With r²SCAN+rVV10, we obtain for 4H-NdAlO3 (sp. gr. P31c, zero applied stress) (remark: not checked against measurements; the 4H hexagonal cell's phonons weren't tested) an avg. bond distance for Nd of 2.573 Å, an effective coordination number of Nd of 9.2, an avg. bond distance for Al of 1.882 Å and an effective coordination number of Al of 5.9.

With r²SCAN+rVV10, we obtain for NdLuO3 crystallizing in the ilmenite structure type (sp. gr. R-3, zero applied stress) (remark: not checked against measurements; the ilmenite-type cell's phonons weren't tested) an avg. bond distance for Nd of 2.380 Å, an effective coordination number of Nd of 5.8, an avg. bond distance for Lu of 2.215 Å and an effective coordination number of Lu of 5.9.